## ordered Hf0.5Zr0.5O2 (Pc, no. 7), complex of W replacing Hf and a missing Hf atom, polar orthorhombic phase, Hf and Zr in alternate (001) planes, charge -3, spin 1/2, about C1 symmetry, nucleus: Zr with 7 O at 2.04 to 2.27 Å, 3.49 Å from the atom with the most spin
HSE results
remark: hardly checked against measurements for such a metal; the isotropic part is numerically unsure by about 3 MHz; the isotropic part lacks core polarization
isotropic component of the ⁹¹Zr hyperfine tensor: -5.87 MHz

## monoclinic O2Zr (P21/c, no. 14), complex of N replacing O and Sr replacing Zr, charge +2, spin 1/2, on the O site with 3 Zr at a mean 2.09 Å, about C1 symmetry, nucleus: Zr with 7 O at 2.01 to 2.32 Å and 1 N at 2.63 Å, 2.63 Å from the atom with the most spin
PBEsol on HSE06 geometries results
remark: the isotropic part is numerically unsure by about 3 MHz; the isotropic part lacks core polarization
isotropic component of the ⁹¹Zr hyperfine tensor: -13.0 MHz